formula  functional  remark  relative energy of substitutional C, referenced to the most stable C state there [eV]  interstitial carbon energy relative to the most stable carbon state there [eV]
intragranular diffusion of C in bulk Ru  r²SCAN  this method missed its lab check  1.90  0.00